DFT results

AlB5Sb5As (Pm) by r²SCAN => direction-averaged hole mass m$_{h}$ (harmonic mean) 0.206 m0
TiSi$_{5}$C$_{6}$ (No. 156) by rev-vdW-DF2 => direction-averaged hole mass m$_{h}$ (harmonic mean) 0.802 m0
LuSnSbTe$_{4}$ (No. 160) by rVV10 => direction-averaged hole mass m$_{h}$ (harmonic mean) 0.511 m0
FrK$_{3}$Cl$_{4}$ (No. 65) by r²SCAN (remark: doubtful) => direction-averaged hole mass m$_{h}$ (harmonic mean) 1.743 m0
Ba$_{2}$OsBiO$_{6}$ (No. 148) by GGA-PBEsol (remark: not the ground state; doubtful: the gap is so narrow that the bands may be inverted) => direction-averaged hole mass m$_{h}$ (harmonic mean) 1.879 m0
Na$_{2}$GeCl$_{4}$ (No. 65) by GGA-PBEsol (remark: doubtful) => direction-averaged hole mass m$_{h}$ (harmonic mean) 2.283 m0
MgCdHg$_{2}$Te$_{4}$ (No. 111) by SCAN+rVV10 => direction-averaged hole mass m$_{h}$ (harmonic mean) 0.111 m0, mixing enthalpy with respect to P-43m MgCd$_{3}$Te$_{4}$ and P-43m MgHg$_{3}$Te$_{4}$ 2.470 meV/atom
KLiPdCl6 (P312) by r²SCAN => direction-averaged hole mass m$_{h}$ (harmonic mean) 4.439 m0
Pb2Sn2HgSe5 (Cm) by BEEF-vdW => direction-averaged hole mass m$_{h}$ (harmonic mean) 0.255 m0
Cd$_{2}$HgMgSSe$_{3}$ (No. 6) by DFT-LDA => direction-averaged hole mass m$_{h}$ (harmonic mean) 0.177 m0, mixing enthalpy with respect to Pm Cd$_{3}$MgSSe$_{3}$ and Pm Hg$_{3}$MgSSe$_{3}$ 3.041 meV/atom
Na2RuZnC6N6 (Fm-3m) by TASK => direction-averaged hole mass m$_{h}$ (harmonic mean) 2.000 m0
MgCd$_{2}$HgS$_{4}$ (No. 156) by r²SCAN => direction-averaged hole mass m$_{h}$ (harmonic mean) 0.380 m0
Li$_{6}$Br$_{2}$ICl$_{3}$ (No. 1) by GGA-PBEsol (remark: doubtful) => direction-averaged hole mass m$_{h}$ (harmonic mean) 1.891 m0
Cs$_{2}$AuAs (No. 63) by PBEsol+D3+SOC => direction-averaged hole mass m$_{h}$ (harmonic mean) 0.844 m0
In$_{2}$GaAlO$_{6}$ (No. 187) by r²SCAN+rVV10 => direction-averaged hole mass m$_{h}$ (harmonic mean) 1.927 m0
InSb$_{2}$O$_{4}$Br (No. 123) by DFT-LDA => direction-averaged hole mass m$_{h}$ (harmonic mean) 0.656 m0, median optical transition energy 5.384 eV
Hf$_{2}$TiSnC$_{4}$ (No. 156) by r²SCAN (remark: doubtful: two programs disagree under PBEsol) => direction-averaged hole mass m$_{h}$ (harmonic mean) 1.478 m0
SrCa3S4 (P4/mmm) by BEEF-vdW => direction-averaged hole mass m$_{h}$ (harmonic mean) 0.551 m0, Hill-averaged shear modulus G$_{H}$ 36.48 GPa, E$_{Hill}$ 88.72 GPa, second-order elastic constant C$_{11}$ 98.22 GPa, second-order elastic constant C$_{12}$ 36.13 GPa
CdZn3S3Se (R3m) by r²SCAN => direction-averaged hole mass m$_{h}$ (harmonic mean) 0.408 m0
Cs$_{3}$La$_{3}$Te$_{2}$S$_{4}$ (No. 1) by DFT-LDA (remark: doubtful) => direction-averaged hole mass m$_{h}$ (harmonic mean) 1.417 m0
Rb$_{2}$LaBiTe$_{2}$S$_{2}$ (No. 10) by DFT-LDA (remark: doubtful) => direction-averaged hole mass m$_{h}$ (harmonic mean) 0.487 m0
Y2In2SeS5 (P1) by r²SCAN (remark: doubtful) => direction-averaged hole mass m$_{h}$ (harmonic mean) 1.070 m0
Al3P2As (P3m1) by DFT-LDA => direction-averaged hole mass m$_{h}$ (harmonic mean) 0.303 m0
Ca5Bi2O2 (P4/mmm) by optB86b-vdW => direction-averaged hole mass m$_{h}$ (harmonic mean) 0.183 m0